First-principles data

PBEsol+SOC predicts that cubic rhenium trioxide (uniaxial strain ∥ [111]: +0.5%) has a N(E) within ~0.2 eV of E$_F$ of 0.219 states/eV per atom and a mean Fermi velocity ⟨v$_F$⟩ of 8.418 10⁵ m/s.
BEEF-vdW gives LaAg$_3$Zn$_2$ (space group P6/mmm) a N(E) within ~0.2 eV of E$_F$ of 0.624 states/eV per atom.
PBEsol predicts that Ti3Zn2Ga (space group P4/mmm) has a N(E) within ~0.2 eV of E$_F$ of 0.943 states/eV per atom.
r²SCAN gives BaSi2 (space group P6/mmm) (-3% biaxial strain in the (11-20) plane) a N(E) within ~0.2 eV of E$_F$ of 0.537 states/eV per atom, a mean Fermi velocity ⟨v$_F$⟩ of 5.778 10⁵ m/s and an average of the two in-plane principal stresses (tension taken as positive) of -3.500 GPa.